Computed values

## tetragonal CdK2GeSe4 (space group I-4, tetragonal)
evGW0@r2SCAN results
theoretical Eg^dir: 3.264 eV
median of the energy distribution of optical transitions: 6.964 eV

## orthorhombic MnO3Cl (space group Cmc21, orthorhombic), at 4 GPa
r2SCAN+D3(BJ) results
theoretical Eg^dir: 1.845 eV

## tetragonal AlHgZr2 (space group I4/mmm, tetragonal)
r2SCAN results
near-Fermi-level density of states (DOS, window half-width ≈ 0.2 eV): 0.712 states/eV per atom
average Fermi velocity: 4.386 10⁵ m/s
energy per atom referenced to the P4/mmm structure: 38.11 meV per atom

## C4H12Br4FeP (space group F-43m), at 0.5 GPa
GW (G0W0 from r2SCAN) results
theoretical bandgap: 4.36 eV

## tetragonal Bi2HgSn2 (space group I4/mmm, tetragonal)
optB86b-vdW results
volume: 34.6 Å^3/atom

## Al4BN4P (space group R3m)
PBEsol results
near-Fermi-level density of states (DOS, window half-width ≈ 0.2 eV): 0.168 states/eV per atom

## tetragonal PtMn3 (space group P-4m2, tetragonal), -0.8% uniaxial strain along [100]
r2SCAN results
near-Fermi-level density of states (DOS, window half-width ≈ 0.4 eV): 0.619 states/eV per atom
maximum local spin moment: 3.486 Bohr magnetons
observed: unstrained PtMn3 (Cu3Au type, Pm-3m): ordered moment 3 μB (for Mn, 77 K, atomically ordered)

## orthorhombic Ga3W2Ti (space group Cmmm, orthorhombic)
MS-PBEl results
volume: 15.3 Å^3/atom